Simulation summary

DFT (r2SCAN) gives Au6Ba12N (#148) a Ba 5d partial density of states at the Fermi level per eV per Ba atom of 0.77, an Au 5d partial density of states at the Fermi level per eV per Au atom of 0.026 and a N 2p partial density of states at the Fermi level per eV per N atom of 0.093.
DFT (r2SCAN) predicts that Ca2Mg (#139) has a Mg NQCC (absolute value) of 0.439 MHz and a highest Mg NQR frequency of 0.132 MHz.